Computed values

Crystal  Symmetry  Method  Result
Pu3PaNa3Te8  R-3m, no. 166  r²SCAN+rVV10  number of 5s electrons per tellurium atom in filled states 1.7; VBM-referenced center of mass of the occupied Te 5s partial DOS -10.80 eV; number of 5p electrons per tellurium atom in filled states 4.5; VBM-referenced center of mass of the occupied Te 5p partial DOS -2.40 eV
Cd5V3O25P6  C2/c, no. 15  r²SCAN+U  number of 2p electrons per oxygen atom in filled states 5.1; VBM-referenced center of mass of the occupied O 2p partial DOS -4.56 eV